Simulation summary

formula; symmetry; system; theory; result
tetragonal AlCHf2In; P4/mmm; -; r2SCAN; "calculated density 10.07 g cm⁻³; mean NN distance 2.332 angstrom; cell length a 4.561 angstrom; unit-cell parameter c 4.050 angstrom; mean distance between the hafnium site and the 2 closest atoms 2.281 angstrom"
hexagonal FrO2Y; P63/mmc; -; HSE03+SOC; wavenumber of the lowest-lying optical phonon at the Brillouin zone centre (negative if imaginary) 32.16 cm-1
tetragonal Li2Sc3Zn; P4/mmm; -; HSE06; formation energy 0.00 eV atom⁻¹
WC-type molybdenum mononitride; P-6m2; -; LDA; "electronic density of states near the Fermi level (within about 0.2 eV) 0.522 states/eV per atom; Fermi-surface average of vF 6.487 10⁵ m/s"
GeSb2Te4; R3m; -1% biaxial strain in the (0001) plane; HSE12s; calculated band gap 0.33 eV
cubic AgBrCl3Na3; Pm-3m; -; PBEsol; ε(0) 10.4
tetragonal LiRbSe; P4/nmm; -; revPBE0; calculated band gap 4.15 eV
orthorhombic AlTa2Zn; Amm2; +3% biaxial strain in the (001) plane; HSEsol; "electronic density of states near the Fermi level (within about 0.2 eV) 0.329 states/eV per atom; Fermi-surface average of vF 4.956 10⁵ m/s; E_strained − E_unstrained 30.23 meV/atom; average in-plane normal stress (+ tensile, − compressive) 9.896 GPa"